First-principles data

| Formula | Symmetry | Case | Functional | Remark | Result |
|---|---|---|---|---|---|
| (001) FeNi2 surface | Cmcm | d_slab = 5.2 Å | hybrid DFT (HSE06) | doubtful: the cells may be in different spin or electronic states, so their differences needn't come from the stated change | density of states within about 0.2 eV of the Fermi energy 0.212 states/eV per atom; spin polarisation in the vicinity of the Fermi level 41.17 %; maximum local spin moment 3.363 μ_B |
| cubic double perovskite Ba2YMoO6 | - | Co_Y defect, 1-in-4 replacement | DFT (r2SCAN) | doubtful: the cells may be in different spin or electronic states, so their differences needn't come from the stated change | substitution energy E_sub 5.27 eV |
| D024 TiPt3 | P63/mmc | W substituting for Ti (site 1 of 2), 1 in 8 | MACE-MPA-0 (machine-learned potential) | - | substitution energy E_sub 2.66 eV |
| MgPb2S3 | P-3m1 | - | DFT (PBEsol) | - | K_0 65 GPa |
| Y6Rh5Ga | C2/m | neutral V_Y defect (next to 2 Ga, 6 Rh and 6 Y), 24-atom supercell, referenced to the pure elements | SevenNet-0 (machine-learned potential) | - | formation enthalpy 1.64 eV |
| Ca4PBr5 | C2/m | - | r2SCAN+SOC | - | electron band mass 0.57 m₀ |
| (110) Sn2OFBr surface | Cmme | d_slab = 10.3 Å | r2SCAN+D3(BJ)-ATM | - | calculated min. direct gap 2.420 eV |
| (11-20) Ti4AlSiN2 surface | P-6m2 | d_slab = 4.4 Å | hybrid DFT (HSE06) | - | density of states within about 0.2 eV of the Fermi energy 0.467 states/eV per atom |
| (100) SrScAs surface | P4/nmm | d_slab = 10.6 Å | hybrid DFT (HSE06) | doubtful: it includes the strain energy of another functional's geometry | specific surface energy 0.79 J/m^2 |
| Sr2Cu3NiAs4 | P-4m2 | neutral Ni_Cu defect (4-fold site), 30 atoms per supercell | BEEF-vdW | - | density of states within about 0.4 eV of the Fermi energy 0.461 states/eV per atom |
| Zr3NiSi3 | C2/m | Ge_Si defect (next to 1 Ni, 1 Si and 7 Zr), with 16.7% germanium | hybrid DFT (HSE06) | - | density of states within about 0.4 eV of the Fermi energy 0.353 states/eV per atom |
| InSiS3 | C2/m | - | r2SCAN+D3(BJ) | - | heat of formation -0.74 eV atom⁻¹ |
| Ba2ScBiO6 | R-3 | N_O defect, 1-in-18 replacement | SevenNet-l3i5+D3(BJ) (machine-learned potential) | - | substitution energy E_sub 4.71 eV |
| Cd2ZnSe3 | P3m1 | (11-20) surface, 4.2 Å film | r2SCAN+rVV10 | - | specific surface energy 0.40 J/m^2 |
| Ni2AuInSb | P3m1 | Sn_Sb defect, 1-in-6 replacement | PBEsol+DMFT | - | largest paramagnetic-state d-shell local moment at long times 0.082 μ_B; largest equal-time local magnetic moment of any d shell 0.969 μ_B |
| Ba3Mg2Cu2Sb4 | P-3m1 | neutral Cu vacancy, 44-atom cell, from the pure elements | DFT (r2SCAN) | - | formation enthalpy 0.27 eV |
| (11-20) YSiO surface | R-3m | d_slab = 5.6 Å | HISS | - | conduction band minimum below the vacuum level 3.41 eV |
| Ba3Ga2Al3 | P63/mmc | In_Ga defect, 1-in-8 replacement | DFT (r2SCAN) | - | substitution energy E_sub 0.04 eV |
| RhCo | I41/amd | (100) surface, 3.6 Å film | hybrid DFT (HSE06) | - | net magnetization 1.70 μ_B/atom |
| Zr2AuAg | P4mm | - | optB88-vdW | - | density of states within about 0.2 eV of the Fermi energy 0.546 states/eV per atom; mean magnitude of the group velocity on the Fermi surface 4.917 10⁵ m/s |
| Pd2GeO6 | - | neutral O vacancy (next to 2 Ge and 1 Pd) in a sheet, 27-atom cell | HISS | - | calculated width of the largest electronic gap close to E_F 2.629 eV; calculated energy gap between occupied and unoccupied states 2.629 eV |
| MgAlB4 | P6/mmm | Sn_Al defect, 1-in-4 replacement | hybrid DFT (HSE06) | - | density of states within about 0.4 eV of the Fermi energy 0.076 states/eV per atom |
| La8AsTe4S3 | R-3m | Br_S defect, 1-in-6 replacement | DFT (LDA) | - | substitution energy E_sub 1.42 eV |
| Hf4TaNb3N8 | Pm | - | HISS | - | density of states within about 0.4 eV of the Fermi energy 0.165 states/eV per atom |